DFT results

NH2O⁻ dissolved in water, singlet; ligand, in any protonation state: hydroxylamine | B3LYP-D4/C-PCM with no outer waters | largest harmonic wavenumber 3431 1/cm
aqueous [Ga(OH)3(H2O)2], trigonal bipyramidal, singlet | B3LYP-D4/C-PCM with no outer waters | largest harmonic wavenumber 3821 1/cm
C2H4NO2⁻ dissolved in water, singlet, protonated at amide N; ligand, in any protonation state: acetohydroxamate | B3LYP-D4/C-PCM with no outer waters | largest harmonic wavenumber 3520 1/cm
aqueous [Zn(NH3)2(H2O)4]²⁺, octahedral, singlet | B3LYP-D4/C-PCM with no outer waters | largest harmonic wavenumber 3836 1/cm
water-solvated [MoO2(H3SiO4)2(H2O)2] complex, distorted octahedral, singlet, ligand bound by 2 O, protonated at O ×6; ligand, in any protonation state: silicate | B3LYP-D4/C-PCM with no outer waters | largest harmonic wavenumber 3812 1/cm
aqueous [VF2(H2O)4]⁺, octahedral, triplet | B3LYP-D4/C-PCM with no outer waters | largest harmonic wavenumber 3816 1/cm
aqueous [Co(CN)(H2O)5]⁺, octahedral, quartet, ligand bound by 1 C; ligand, in any protonation state: cyanide | B3LYP-D4/C-PCM with no outer waters | largest harmonic wavenumber 3830 1/cm
[ZnI(H2O)5]+ in water, octahedral, singlet | B3LYP-D4/C-PCM with no outer waters | largest harmonic wavenumber 3832 1/cm
[InF5(H2O)]²⁻ in aqueous solution, octahedral, singlet | B3LYP-D4/C-PCM with no outer waters | largest harmonic wavenumber 3820 1/cm
[In(C2H7NO)(H2O)4]3+ cation in aqueous media, octahedral, singlet, ligand bound by 1 alcohol OH and 1 amine N, protonated at coordinated alcohol O; ligand, in any protonation state: ethanolamine | B3LYP-D4/C-PCM with no outer waters | largest harmonic wavenumber 3794 1/cm
aqueous [Ti(C2H3O3)(OH)3(H2O)], distorted octahedral, singlet, ligand bound by 1 alcohol OH and 1 carboxyl O, protonated at coordinated alcohol O; ligand, in any protonation state: glycolate | B3LYP-D4/C-PCM with no outer waters | largest harmonic wavenumber 3828 1/cm
water-solvated [CdCl(OH)(H2O)3] complex, distorted trigonal bipyramidal, singlet | B3LYP-D4/C-PCM with no outer waters | largest harmonic wavenumber 3836 1/cm